Computed values

Crystal, Space group, Case, Functional, Remark, Substitution energy E_sub [eV]
ordered In1.5Ga0.5O3, "R-3, rhombohedral", "tin atom occupying a gallium lattice site (site 1 of 2), 1 out of 4", DFT-LDA, doubtful: it includes the strain energy of another functional's geometry, 1.27
Ag5PO4Se, "P4/nmm, tetragonal", "silicon atom occupying a phosphorus lattice site, 1 out of 4", DFT-LDA, doubtful: it includes the strain energy of another functional's geometry, -0.20
L12 TiPt3, Pm-3m, "Ta substituting for Ti, 1 in 8", HSE06 hybrid DFT, -, 1.07
A15 niobium-three-tin, -, "tantalum atom occupying a niobium lattice site, 1 out of 24", HSE06 hybrid DFT, "doubtful: the cells may differ in a second way, such as a distortion that only some of them made, so their differences needn't come from the stated change", 0.01
LaIr2Ga2, "I4/mmm, tetragonal", "tin atom occupying a gallium lattice site, 1 out of 10", r2SCAN+SOC, doubtful: it includes the strain energy of another functional's geometry, 0.63
Ti3B4, C2/m, "Cd substituting for Ti (7-fold site), 1 in 15", DFT (PBEsol), -, 3.70
niobium(II) sulfide, "P3m1, trigonal", "cobalt atom occupying a niobium lattice site, 1 out of 18", BEEF-vdW, doubtful: it includes the strain energy of another functional's geometry, 0.89
cubic columbium carbide, -, "scandium atom occupying a niobium lattice site, 1 out of 16", PET-OMat-S (machine-learned potential), -, -0.91
Hf2Mo3Ge4, "P21/c, monoclinic", "arsenic atom occupying a germanium lattice site (next to 1 Ge, 3 Hf and 5 Mo), 1 out of 16", vdW-DF3-opt1, doubtful: it includes the strain energy of another functional's geometry, 0.26
Mg2WRh3, "P4/mmm, tetragonal", "gold atom occupying a rhodium lattice site (next to 8 Mg and 4 Rh), 1 out of 12", rev-vdW-DF2, doubtful: it includes the strain energy of another functional's geometry, -1.20
Ag2HgSnS2Te2, "C2, monoclinic", "bismuth atom occupying a sulfur lattice site, 1 out of 8", HSE06 hybrid DFT, doubtful: it includes the strain energy of another functional's geometry, 1.55
ordered Sn0.375Ge0.625, "Cm, monoclinic", "aluminum atom occupying a tin lattice site (site 3 of 3), 1 out of 12", r2SCAN meta-GGA, -, -0.06
TiPd2, "I4/mmm, tetragonal", "tin atom occupying a titanium lattice site, 1 out of 9", r2SCAN meta-GGA, -, 0.45
Ge2O3, -, "sulfur atom occupying an oxygen lattice site in a sheet, 1 out of 18", DFT (PBEsol), -, 2.77
RbScTe2, "R-3m, rhombohedral", "antimony atom occupying a tellurium lattice site, 1 out of 14", r2SCAN meta-GGA, "doubtful: the k-mesh, or the interpolation on it, may be too coarse", 2.12
BaCu3S3, "R-3, rhombohedral", "iodine atom occupying a sulfur lattice site, 1 out of 12", DFT (PBEsol), -, 0.06